Crystal	Method	Thermochemical reaction threshold ΔE(0 K) [eV]
gas-phase electron-impact dissociative ionization e + CHClBrI → CClBrI⁺ + H + 2e	ωB97M-V//ωB97X-D3(BJ)	11.66